First-principles data

At the ωB97M-V//ωB97X-D3(BJ) level, the gas-phase ion-pair formation e⁻ + NbF5(OH2) → NbF4(OH2)⁺ + F⁻ + e⁻ (remark: not checked against measurements) shows a 0 K thermochemical limit for the reaction of 9.35 eV.
At the B2GP-PLYP-D3(BJ)//ωB97X-D3(BJ) level, ion-pair dissociation of gaseous Nb(NH2) into Nb⁺ and NH2⁻ by electron impact (remark: not checked against measurements; an atom's spin-orbit lowering may be too small) shows a 0 K thermochemical limit for the reaction of 9.93 eV.
At the CCSD(T)//ωB97X-D3(BJ) level, dissociative electron ionisation of an isolated RuO2F2 molecule giving neutral RuO2F, F⁺ and 2 outgoing electrons (remark: not checked against measurements; some of this molecule's thresholds have a large triples correction) shows a 0 K thermochemical limit for the reaction of 20.39 eV.
According to r2SCAN-D4//ωB97X-D3(BJ), the gas-phase dissociative electron attachment e⁻ + GeF4(OMe2) → GeF3(OMe2)⁻ (as loosely held pieces) + F (remark: not checked against measurements) has a 0 K thermochemical limit for the reaction of 1.73 eV.
According to r2SCAN-D4//ωB97X-D3(BJ), dissociative electron ionisation of an isolated CF2ClI molecule giving neutral CFClI, F⁺ and 2 outgoing electrons has a 0 K thermochemical limit for the reaction of 22.19 eV.
At the PBE0-D3(BJ)//ωB97X-D3(BJ) level, the gas-phase dissociative ionization e⁻ + MgCl(OiPr) → MgCl + OiPr⁺ (rearranged) + 2 e⁻ (remark: not checked against measurements) shows a 0 K thermochemical limit for the reaction of 9.47 eV.
At the CCSD(T)//ωB97X-D3(BJ) level, the gas-phase ion-pair formation e⁻ + ZnMe(SMe) → Zn(SMe)⁺ + CH3⁻ + e⁻ (remark: not checked against measurements) shows a 0 K thermochemical limit for the reaction of 10.89 eV.
At the PBE0-D3(BJ)//ωB97X-D3(BJ) level, dissociative electron attachment to gas-phase AlFCl yielding F⁻ and AlCl (remark: not checked against measurements) shows a 0 K thermochemical limit for the reaction of 1.38 eV.
According to PBE0-D3(BJ)//ωB97X-D3(BJ), the gas-phase dissociative ionization e⁻ + SiF2(NH2)2 → SiF(NH2)2⁺ + F + 2 e⁻ (remark: not checked against measurements) has a 0 K thermochemical limit for the reaction of 13.21 eV.
At the B2GP-PLYP-D3(BJ)//ωB97X-D3(BJ) level, the gas-phase dissociative electron attachment e⁻ + V(O)Me3 → VMe3⁻ + O (remark: not checked against measurements) shows a 0 K thermochemical limit for the reaction of 6.29 eV.
According to ωB97M-V//ωB97X-D3(BJ), the gas-phase dissociative ionization e⁻ + PhPO3H2 → Ph + PO(OH)2⁺ + 2 e⁻ (parent molecule: phenylphosphonic acid) (remark: not checked against measurements) has a 0 K thermochemical limit for the reaction of 12.41 eV.
According to PBE0-D3(BJ)//ωB97X-D3(BJ), the gas-phase dissociative electron attachment e⁻ + MnMe(CO) → MnMe⁻ + CO (remark: not checked against measurements; a structure keeps a stray imaginary mode) has a 0 K thermochemical limit for the reaction of 0.18 eV.